Computed values

Sr2Pd2Ga (Fdd2)
functional: HSEsol
calculated band gap: 0.00 eV

NbSeS (#160), 1/1 superlattice
functional: r2SCAN+rVV10
calculated band gap: 0.00 eV

chalcopyrite CuBSe2
functional: hybrid DFT (HSE06)
calculated band gap: 2.41 eV

CsRbCu2SSe (#38), 1/1 superlattice
functional: PBE0
calculated band gap: 3.37 eV

Ba2CPNIBr (Cm), 1 + 1 superlattice
functional: DD-RSH-CAM
calculated band gap: 4.43 eV

AgAlGaS3Br (#6), 2/2 superlattice
functional: hybrid DFT (HSE06)
calculated band gap: 2.74 eV

chalcopyrite ZnSiAs2 (I-42d)
functional: hybrid DFT (HSE06)
calculated band gap: 1.82 eV
lab value: band gap = 1.7 eV (chalcopyrite, 300 K, direct)

Ni2Sn3 (P-3m1)
functional: hybrid DFT (HSE06)
calculated band gap: 0.00 eV

LiBaCaCuO4 (#47), 1/1 superlattice
functional: hybrid DFT (HSE06)
remark: doubtful: two programs disagree under PBEsol
calculated band gap: 1.87 eV

ordered Al0.5In0.5B2 (#51), 2/2 superlattice
functional: hybrid DFT (HSE06)
calculated band gap: 0.00 eV

Po2Bi2S, isolated sheet, 180°-twisted bilayer, Po-on-Po stacking
functional: HSE12
calculated band gap: 0.99 eV

RbKBa2P2 (P-4m2), 1 + 1 superlattice
functional: vdW-DF-cx
calculated band gap: 0.95 eV